Calculated properties

Q: What does HSE06 give for the Mg_Ga–Zn_Ga complex in β-Ga2O3?
A: The pair binding energy ((Mg_Ga-Zn_Ga)^× from Mg_Ga^× + Zn_Ga^×, > 0 is attractive) is 0.39 eV, the pair binding energy ((Mg_Ga-Zn_Ga)′ from Mg_Ga′ + Zn_Ga^×, > 0 is attractive) is 0.19 eV and the pair binding energy ((Mg_Ga-Zn_Ga)′′ from Mg_Ga′ + Zn_Ga′, > 0 is attractive) is -0.43 eV.